First-principles data

When Mo3S4 (space group R-3) (+4.5% shear strain between [11-20] and [0001]) is calculated with DFT-PBEsol, the E(ε) − E(0) is 4.691 meV/atom and the shear stress τ is 1.845 GPa. We ran DFT-PBEsol on beta-CCuNS (space group R3m, no. 160) (-2% biaxial strain in the (10-10) plane) and found that its E(ε) − E(0) is 6.561 meV/atom and its average in-plane stress (σxx + σyy)/2 (tensile > 0) is -2.938 GPa. We ran DFT-PBEsol on NOZr4 (space group I4_1md, no. 109) (-2% uniaxial strain along [001]) and found that its E(ε) − E(0) is 6.223 meV/atom and its uniaxial stress (tension positive) is -6.288 GPa. When Ru6CuRhAl16 (space group C2/m) (+2% biaxial strain in the (001) plane) is calculated with PET-OMAD-S (machine-learned potential), the E(ε) − E(0) is 5.694 meV/atom and the average in-plane stress (σxx + σyy)/2 (tensile > 0) is 3.320 GPa.